r2SCAN+rVV10 gives PdTeS in Pca21 a formation enthalpy of -0.29 eV atom⁻¹.
DFT (PBE) predicts that VNiGe in Pnma has an average volume per atom of 13.1 Å3/atom.
a learned potential, which relaxed it where DFT didn't predicts that Na6CuPd2O6 in Cmmm has a V (MLIP-relaxed) of 17.15 Å3/atom, a formation energy ΔEf predicted by a machine-learned interatomic potential (MLIP) for its own relaxed structure of -1.180 eV atom⁻¹ and an E_hull (ML potential only, no DFT relaxation) of 79 meV/atom.
DFT (r2SCAN) gives Co2CuGe2 in Pmma a maximum atomic magnetic moment μ_max of 0.76 Bohr magnetons, a saturation magnetic polarisation Js of 0.16 T, a magnitude of the spin polarisation P at the Fermi energy of 0.0 % and a magnetic energy difference ΔE = E_other − EFM (lowest-energy other order) of 8 meV per magnetic atom.